Relaxed structures from a DFT study of CF4 adsorbed on bare Cu(100)

They can include metastable forms and reference structures, such as a clean host or a free molecule. Learned potentials proposed many of the starting structures, and made any amorphous part.

A slab (CCu64F4), relaxed in r2SCAN+rVV10 with the first 32 atoms held:
69
Lattice="10.07 0 0 0 10.07 0 0 0 22" pbc="T T F"
Cu 1.259 1.259 5
Cu 3.776 1.259 5
Cu 6.294 1.259 5
Cu 8.811 1.259 5
Cu 1.259 3.776 5
Cu 3.776 3.776 5
Cu 6.294 3.776 5
Cu 8.811 3.776 5
Cu 1.259 6.294 5
Cu 3.776 6.294 5
Cu 6.294 6.294 5
Cu 8.811 6.294 5
Cu 1.259 8.811 5
Cu 3.776 8.811 5
Cu 6.294 8.811 5
Cu 8.811 8.811 5
Cu 0 0 6.78
Cu 2.518 0 6.78
Cu 5.035 0 6.78
Cu 7.553 0 6.78
Cu 0 2.518 6.78
Cu 2.518 2.518 6.78
Cu 5.035 2.518 6.78
Cu 7.553 2.518 6.78
Cu 0 5.035 6.78
Cu 2.518 5.035 6.78
Cu 5.035 5.035 6.78
Cu 7.553 5.035 6.78
Cu 0 7.553 6.78
Cu 2.518 7.553 6.78
Cu 5.035 7.553 6.78
Cu 7.553 7.553 6.78
Cu 1.259 1.259 8.576
Cu 3.776 1.259 8.576
Cu 6.294 1.259 8.576
Cu 8.812 1.259 8.577
Cu 1.258 3.776 8.576
Cu 3.776 3.776 8.577
Cu 6.295 3.776 8.576
Cu 8.812 3.776 8.576
Cu 1.258 6.294 8.576
Cu 3.776 6.294 8.578
Cu 6.295 6.294 8.576
Cu 8.812 6.294 8.576
Cu 1.258 8.812 8.576
Cu 3.777 8.812 8.576
Cu 6.295 8.812 8.576
Cu 8.811 8.812 8.577
Cu 0 0 10.314
Cu 2.518 0.001 10.314
Cu 5.035 0 10.314
Cu 7.553 0 10.314
Cu 0.001 2.518 10.314
Cu 2.518 2.517 10.314
Cu 5.035 2.516 10.313
Cu 7.552 2.518 10.314
Cu -0.001 5.035 10.314
Cu 2.516 5.035 10.311
Cu 5.037 5.034 10.31
Cu 7.554 5.035 10.313
Cu 0 7.553 10.314
Cu 2.516 7.555 10.31
Cu 5.036 7.554 10.311
Cu 7.553 7.552 10.314
F 4.84 5.157 13.437
F 2.695 5.44 13.45
F 4.013 7.156 13.489
C 3.85 5.907 13.9
F 3.854 5.874 15.222

A slab (CCu64F4), relaxed in r2SCAN+rVV10 with the first 32 atoms held:
69
Lattice="10.07 0 0 0 10.07 0 0 0 22" pbc="T T F"
Cu 1.259 1.259 5
Cu 3.776 1.259 5
Cu 6.294 1.259 5
Cu 8.811 1.259 5
Cu 1.259 3.776 5
Cu 3.776 3.776 5
Cu 6.294 3.776 5
Cu 8.811 3.776 5
Cu 1.259 6.294 5
Cu 3.776 6.294 5
Cu 6.294 6.294 5
Cu 8.811 6.294 5
Cu 1.259 8.811 5
Cu 3.776 8.811 5
Cu 6.294 8.811 5
Cu 8.811 8.811 5
Cu 0 0 6.78
Cu 2.518 0 6.78
Cu 5.035 0 6.78
Cu 7.553 0 6.78
Cu 0 2.518 6.78
Cu 2.518 2.518 6.78
Cu 5.035 2.518 6.78
Cu 7.553 2.518 6.78
Cu 0 5.035 6.78
Cu 2.518 5.035 6.78
Cu 5.035 5.035 6.78
Cu 7.553 5.035 6.78
Cu 0 7.553 6.78
Cu 2.518 7.553 6.78
Cu 5.035 7.553 6.78
Cu 7.553 7.553 6.78
Cu 1.259 1.259 8.576
Cu 3.776 1.259 8.576
Cu 6.294 1.259 8.576
Cu 8.812 1.259 8.577
Cu 1.258 3.776 8.576
Cu 3.776 3.776 8.577
Cu 6.295 3.776 8.576
Cu 8.812 3.776 8.576
Cu 1.258 6.294 8.576
Cu 3.776 6.294 8.577
Cu 6.295 6.294 8.576
Cu 8.812 6.294 8.576
Cu 1.258 8.812 8.576
Cu 3.776 8.813 8.576
Cu 6.295 8.812 8.576
Cu 8.812 8.812 8.577
Cu 0 0 10.314
Cu 2.518 0.001 10.314
Cu 5.035 0.001 10.314
Cu 7.552 0 10.314
Cu 0.001 2.518 10.314
Cu 2.518 2.517 10.314
Cu 5.035 2.517 10.313
Cu 7.552 2.518 10.314
Cu 0 5.035 10.313
Cu 2.516 5.035 10.311
Cu 5.037 5.034 10.31
Cu 7.554 5.035 10.313
Cu 0 7.553 10.314
Cu 2.516 7.555 10.309
Cu 5.036 7.554 10.31
Cu 7.553 7.553 10.314
F 4.904 5.349 13.444
F 2.745 5.494 13.46
F 3.951 7.291 13.463
C 3.87 6.042 13.898
F 3.879 6.033 15.219

A slab (CCu64F4), relaxed in r2SCAN+rVV10 with the first 32 atoms held:
69
Lattice="10.07 0 0 0 10.07 0 0 0 22" pbc="T T F"
Cu 1.259 1.259 5
Cu 3.776 1.259 5
Cu 6.294 1.259 5
Cu 8.811 1.259 5
Cu 1.259 3.776 5
Cu 3.776 3.776 5
Cu 6.294 3.776 5
Cu 8.811 3.776 5
Cu 1.259 6.294 5
Cu 3.776 6.294 5
Cu 6.294 6.294 5
Cu 8.811 6.294 5
Cu 1.259 8.811 5
Cu 3.776 8.811 5
Cu 6.294 8.811 5
Cu 8.811 8.811 5
Cu 0 0 6.78
Cu 2.518 0 6.78
Cu 5.035 0 6.78
Cu 7.553 0 6.78
Cu 0 2.518 6.78
Cu 2.518 2.518 6.78
Cu 5.035 2.518 6.78
Cu 7.553 2.518 6.78
Cu 0 5.035 6.78
Cu 2.518 5.035 6.78
Cu 5.035 5.035 6.78
Cu 7.553 5.035 6.78
Cu 0 7.553 6.78
Cu 2.518 7.553 6.78
Cu 5.035 7.553 6.78
Cu 7.553 7.553 6.78
Cu 1.259 1.259 8.576
Cu 3.776 1.258 8.576
Cu 6.294 1.258 8.576
Cu 8.812 1.258 8.576
Cu 1.259 3.776 8.576
Cu 3.776 3.776 8.577
Cu 6.294 3.776 8.578
Cu 8.812 3.776 8.577
Cu 1.259 6.294 8.576
Cu 3.776 6.295 8.576
Cu 6.294 6.295 8.577
Cu 8.812 6.295 8.576
Cu 1.259 8.812 8.577
Cu 3.776 8.812 8.576
Cu 6.294 8.812 8.576
Cu 8.812 8.812 8.577
Cu 0 0 10.314
Cu 2.518 0 10.314
Cu 5.035 0 10.314
Cu 7.553 0 10.314
Cu 0 2.518 10.314
Cu 2.518 2.518 10.314
Cu 5.034 2.516 10.311
Cu 7.554 2.516 10.31
Cu 0.001 5.035 10.313
Cu 2.516 5.035 10.313
Cu 5.033 5.037 10.31
Cu 7.554 5.036 10.311
Cu 0 7.552 10.314
Cu 2.518 7.552 10.314
Cu 5.035 7.554 10.313
Cu 7.553 7.553 10.313
F 5.143 4.825 13.432
F 6.089 2.879 13.483
F 7.301 4.672 13.466
C 6.171 4.133 13.902
F 6.152 4.16 15.224

A slab (CCu64F4), relaxed in r2SCAN+rVV10 with the first 32 atoms held:
69
Lattice="10.07 0 0 0 10.07 0 0 0 22" pbc="T T F"
Cu 1.259 1.259 5
Cu 3.776 1.259 5
Cu 6.294 1.259 5
Cu 8.811 1.259 5
Cu 1.259 3.776 5
Cu 3.776 3.776 5
Cu 6.294 3.776 5
Cu 8.811 3.776 5
Cu 1.259 6.294 5
Cu 3.776 6.294 5
Cu 6.294 6.294 5
Cu 8.811 6.294 5
Cu 1.259 8.811 5
Cu 3.776 8.811 5
Cu 6.294 8.811 5
Cu 8.811 8.811 5
Cu 0 0 6.78
Cu 2.518 0 6.78
Cu 5.035 0 6.78
Cu 7.553 0 6.78
Cu 0 2.518 6.78
Cu 2.518 2.518 6.78
Cu 5.035 2.518 6.78
Cu 7.553 2.518 6.78
Cu 0 5.035 6.78
Cu 2.518 5.035 6.78
Cu 5.035 5.035 6.78
Cu 7.553 5.035 6.78
Cu 0 7.553 6.78
Cu 2.518 7.553 6.78
Cu 5.035 7.553 6.78
Cu 7.553 7.553 6.78
Cu 1.259 1.259 8.576
Cu 3.776 1.258 8.576
Cu 6.294 1.258 8.576
Cu 8.812 1.259 8.577
Cu 1.259 3.776 8.577
Cu 3.776 3.776 8.577
Cu 6.295 3.775 8.576
Cu 8.812 3.776 8.576
Cu 1.258 6.294 8.576
Cu 3.777 6.294 8.577
Cu 6.295 6.294 8.576
Cu 8.812 6.294 8.576
Cu 1.258 8.812 8.576
Cu 3.776 8.812 8.576
Cu 6.294 8.812 8.576
Cu 8.812 8.812 8.577
Cu 0 0 10.314
Cu 2.518 0 10.314
Cu 5.035 0 10.314
Cu 7.552 0 10.314
Cu 0.001 2.518 10.314
Cu 2.518 2.517 10.314
Cu 5.035 2.516 10.313
Cu 7.553 2.518 10.314
Cu 0.001 5.035 10.314
Cu 2.517 5.035 10.312
Cu 5.038 5.033 10.308
Cu 7.555 5.035 10.312
Cu 0 7.553 10.314
Cu 2.516 7.554 10.311
Cu 5.036 7.554 10.311
Cu 7.553 7.552 10.314
F 5.05 5.133 13.41
F 2.91 5.449 13.479
F 4.255 7.145 13.486
C 4.083 5.898 13.9
F 4.121 5.862 15.221

A slab (CCu64F4), relaxed in rev-vdW-DF2 with the first 32 atoms held:
69
Lattice="10.204 0 0 0 10.204 0 0 0 22.2926" pbc="T T F"
Cu 1.276 1.276 5.067
Cu 3.826 1.276 5.067
Cu 6.378 1.276 5.067
Cu 8.928 1.276 5.067
Cu 1.276 3.826 5.067
Cu 3.826 3.826 5.067
Cu 6.378 3.826 5.067
Cu 8.928 3.826 5.067
Cu 1.276 6.378 5.067
Cu 3.826 6.378 5.067
Cu 6.378 6.378 5.067
Cu 8.928 6.378 5.067
Cu 1.276 8.928 5.067
Cu 3.826 8.928 5.067
Cu 6.378 8.928 5.067
Cu 8.928 8.928 5.067
Cu 0 0 6.87
Cu 2.551 0 6.87
Cu 5.102 0 6.87
Cu 7.653 0 6.87
Cu 0 2.551 6.87
Cu 2.551 2.551 6.87
Cu 5.102 2.551 6.87
Cu 7.653 2.551 6.87
Cu 0 5.102 6.87
Cu 2.551 5.102 6.87
Cu 5.102 5.102 6.87
Cu 7.653 5.102 6.87
Cu 0 7.653 6.87
Cu 2.551 7.653 6.87
Cu 5.102 7.653 6.87
Cu 7.653 7.653 6.87
Cu 1.276 1.276 8.686
Cu 3.827 1.275 8.686
Cu 6.378 1.275 8.686
Cu 8.929 1.276 8.686
Cu 1.275 3.826 8.685
Cu 3.827 3.826 8.685
Cu 6.379 3.826 8.685
Cu 8.929 3.827 8.686
Cu 1.275 6.378 8.685
Cu 3.827 6.378 8.685
Cu 6.379 6.378 8.685
Cu 8.929 6.378 8.686
Cu 1.275 8.929 8.686
Cu 3.827 8.929 8.686
Cu 6.378 8.929 8.686
Cu 8.929 8.929 8.686
Cu 0 0 10.447
Cu 2.551 0 10.447
Cu 5.102 0 10.447
Cu 7.653 0 10.447
Cu 0 2.551 10.447
Cu 2.551 2.551 10.447
Cu 5.102 2.551 10.446
Cu 7.653 2.551 10.447
Cu 0 5.102 10.447
Cu 2.551 5.102 10.442
Cu 5.103 5.101 10.441
Cu 7.653 5.102 10.447
Cu 0 7.653 10.447
Cu 2.551 7.653 10.444
Cu 5.102 7.653 10.445
Cu 7.653 7.653 10.447
F 4.937 5.116 13.835
F 2.767 5.346 13.859
F 4.051 7.11 13.891
C 3.922 5.846 14.307
F 3.933 5.813 15.641

A slab (CCu64F4), relaxed in vdW-DF2 with the first 32 atoms held:
69
Lattice="10.6168 0 0 0 10.6168 0 0 0 23.1946" pbc="T T F"
Cu 1.327 1.327 5.271
Cu 3.981 1.327 5.271
Cu 6.636 1.327 5.271
Cu 9.289 1.327 5.271
Cu 1.327 3.981 5.271
Cu 3.981 3.981 5.271
Cu 6.636 3.981 5.271
Cu 9.289 3.981 5.271
Cu 1.327 6.636 5.271
Cu 3.981 6.636 5.271
Cu 6.636 6.636 5.271
Cu 9.289 6.636 5.271
Cu 1.327 9.289 5.271
Cu 3.981 9.289 5.271
Cu 6.636 9.289 5.271
Cu 9.289 9.289 5.271
Cu 0 0 7.148
Cu 2.655 0 7.148
Cu 5.308 0 7.148
Cu 7.963 0 7.148
Cu 0 2.655 7.148
Cu 2.655 2.655 7.148
Cu 5.308 2.655 7.148
Cu 7.963 2.655 7.148
Cu 0 5.308 7.148
Cu 2.655 5.308 7.148
Cu 5.308 5.308 7.148
Cu 7.963 5.308 7.148
Cu 0 7.963 7.148
Cu 2.655 7.963 7.148
Cu 5.308 7.963 7.148
Cu 7.963 7.963 7.148
Cu 1.327 1.328 9.034
Cu 3.981 1.327 9.034
Cu 6.636 1.327 9.034
Cu 9.29 1.327 9.034
Cu 1.326 3.981 9.033
Cu 3.982 3.98 9.033
Cu 6.638 3.98 9.033
Cu 9.29 3.982 9.034
Cu 1.326 6.636 9.032
Cu 3.982 6.636 9.033
Cu 6.638 6.636 9.033
Cu 9.29 6.636 9.034
Cu 1.326 9.292 9.033
Cu 3.982 9.292 9.033
Cu 6.637 9.291 9.033
Cu 9.29 9.29 9.034
Cu 2.654 5.309 10.849
Cu 5.311 5.307 10.847
Cu 2.653 7.965 10.849
Cu 5.31 7.964 10.849
Cu 0 0 10.856
Cu 2.654 0.001 10.856
Cu 5.309 0.001 10.856
Cu 7.963 0 10.856
Cu 0.001 2.655 10.856
Cu 2.655 2.655 10.857
Cu 5.309 2.654 10.856
Cu 7.963 2.655 10.856
Cu 0.001 5.309 10.856
Cu 7.964 5.309 10.856
Cu 0 7.963 10.856
Cu 7.963 7.963 10.856
F 5.107 5.546 14.222
F 2.94 5.964 14.237
F 4.385 7.631 14.223
C 4.147 6.381 14.678
F 4.157 6.384 16.027
